Calculated properties

Formula & System & Theory & Remark & Result \\
\hline
α-cristobalite SiO₂(101) surface with 4.9 single silanol groups/nm² & reaction O-GaMe2* + N2O → O-GaMe(OMe)* + N2 (oxidant's insertion; following O-H* + GaMe3 → O-GaMe2* + CH4; the grafted Ga is bonded to one O and one OH of the surface), 1.63 nm² cell & transition-state theory on HSE06-D3(BJ)//r²SCAN+rVV10 & not checked against measurements & log10 k for the surface reaction of the adsorbed reactant (k in s⁻¹, 300 °C) -7.3; log10 k for the surface reaction of the adsorbed reactant (k in s⁻¹, 400 °C) -4.4 \\
N diffusion along the coincidence interface of Rh(111) with N-terminated TiN(111) & matched at 16:13 surface cells, rotated by 13.9°, TiN strained by -0.4% and -0.4% & DFT (PBEsol) & the same calculation in r2SCAN missed its lab check; an idealized interface & segregation energy, E_seg, with respect to the most stable bulk site in Rh (negative for attraction) -0.24 eV \\
GaMe3 adsorbed on fluorinated anatase TiO2(001), with 4.7 terminal F per nm² & coverage 0.78 per nm², intact & ωB97M-V//r²SCAN+rVV10 & not checked against measurements; the real surface's reconstruction is left out & E_slab+ads − E_slab − E_ads,free -0.82 eV \\
amorphous 2:3:1 indium-gallium-zinc oxide & In atom (bonded to 5 O; to 6 O without the defect; 3.68 Å from the defect) at interstitial H (charge -1; as a hydroxyl; nearest metals Ga at 2.1 Å, Ga at 2.3 Å, In at 2.4 Å, Zn at 2.7 Å and Zn at 3.2 Å) & HSE06 on r²SCAN geometries & such values missed their lab check, which had only other elements; a learned potential made the glass; the structure isn't a minimum in HSE06; metals trap two of the electrons, and in HSE06 such forms are almost never as stable as charge +1; the sign means little, as η is near 1 & indium-115 quadrupolar coupling C_Q 280 MHz \\